DFT results

compound & space group & case & measured & theory & remark & result \\
\hline
dyscrasite (Ag3Sb) & Pmm2, #25 & magnesium incorporated on the silver sublattice (site 3 of 3), 1-in-24 replacement & - & GGA-PBEsol & doubtful: it includes the strain energy of another functional's geometry & substitution energy -0.68 eV \\
FeCo3(1 1 1) & Pm-3m, #221 & 4.0 Å thick film & - & MEAM (force field) & - & E_surf 2.09 J/m2 \\
TaW2MoS8 & Pmm2, #25 & niobium incorporated on the tungsten sublattice (site 1 of 2), dopant: Nb, 12.5% & - & PBE+D3(BJ) & - & DOS near EF (about ±0.4 eV) 0.279 states/eV per atom \\
ScSbGe2Se5 & P3m1, #156 & - & - & DFT-LDA & - & harmonic average of the effective mass of holes over crystal directions 0.620 m_0; GH 33.57 GPa; VRH Young's modulus 83.23 GPa; highest Gamma-point phonon wavenumber of the calculated cell 271.7 1/cm; Voigt-Reuss-Hill Poisson ratio ν_VRH 0.240 \\
rock-salt zirconium nitride(0 0 1) & - & 18.2 Å thick film & - & GGA-PBEsol & - & E_surf 1.58 J/m2 \\
rock-salt indium nitride & Fm-3m, #225 & silicon incorporated on the nitrogen sublattice, dopant: Si, 12.5% & - & r2SCAN meta-GGA & - & lattice parameter along the a axis 4.810 Å; mean distance between the dopant and its 6 nearest neighbours 2.505 Å; volume change per atom 9.824 % \\
ordered Hf0.5Ti0.5O2(1 0 0) & I-4m2, #119 & 5.8 Å thick film & - & GGA-PBEsol & - & electron affinity χ 4.06 eV \\
Ga2PSb & P-4m2 & neutral P-on-Sb antisite, under +1% of biaxial strain in the (001) plane, 32-atom cell, from the pure elements & - & GGA-PBEsol & - & E_f -0.58 eV \\
TaVN2 & Imm2 & - & - & GGA-PBE & doubtful & DOS near EF (about ±0.2 eV) 0.089 states/eV per atom \\
ordered AlTe0.5Se0.25S0.25 & Pm, #6 & (100) biaxial strain ε∥ = +0.5%, ordered-cell indexing & - & GGA-PBE & - & lattice parameter along the a axis 6.127 Å; length of lattice vector b 3.997 Å; cell parameter along the c axis 9.571 Å \\
6R-CaSi2 & R-3m & (11-20) surface, 5.8 Å film & - & GGA-PBEsol & - & DOS near EF (about ±0.2 eV) 0.443 states/eV per atom \\
B2AsSb & R3m, #160 & - & - & HSE06@PBE & - & calculated bandgap energy 1.27 eV \\
V2Cl2FBr3 & - & atomically thin sheet & - & WC & doubtful & work function 5.70 eV \\
LuH2 (lutetium dihydride) & - & slab cut parallel to the (111) plane, thickness of about 14 Å, with substitution of the outermost H by Br & - & GGA-PBEsol & - & DOS near EF (about ±0.2 eV) 0.151 states/eV per atom \\
SiGe & P1 & Al substituting for Si (site 6 of 6), 1 in 24 & - & GGA-PBEsol & doubtful: it includes the strain energy of another functional's geometry & substitution energy 0.38 eV \\
Sb2Te3 (antimony telluride) & R-3m, #166 & neutral tellurium vacancy (6-fold site), 35-atom supercell & - & PBE+D3(BJ) & - & average displacement of first-nearest-neighbor atoms away from the defect site -0.135 Å; maximum atomic displacement in the host lattice 0.160 Å \\
Mo2S2SeTe & - & sheet & - & HSE06 hybrid DFT & - & calculated largest gap near EF 2.016 eV; calculated electronic gap between occupied and empty levels 2.016 eV \\
ordered Zr0.5Ti0.5Si & Pmn21, #31 & neutral interstitial zirconium, vs. pure elements, 32 atoms/cell & - & GGA-PBE & - & E_f 4.62 eV \\
HfZr5N6 & C2/m & - & - & r2SCAN+D3(BJ) & - & DOS near EF (about ±0.4 eV) 0.306 states/eV per atom \\
ThRhAl & P-62m, #189 & - & - & GGA-PBEsol & - & cell volume per atom 20.0 Å3/atom \\
ordered W0.5Mo0.5Te2 & P-6m2, #187 & neutral hydrogen interstitial defect, 24-atom supercell & - & r2SCAN+rVV10 & - & calculated largest gap near EF 0.710 eV; calculated electronic gap between occupied and empty levels 0.000 eV \\
Cu & Fm-3m & (001) surface, 14.3 Å film & work function = 4.6 eV (single crystal, (001) face) & BLYP & - & work function 4.29 eV \\
TaWMoP3 & P3m1, #156 & sulfur incorporated on the phosphorus sublattice (next to 3 Ta and 3 W), 1-in-12 replacement & - & r2SCAN meta-GGA & - & substitution energy 0.48 eV \\
BAlAsSb(11-20) & R3m, #160 & 3.8 Å thick film & - & RPBE & - & E_vac − E_VBM 5.19 eV \\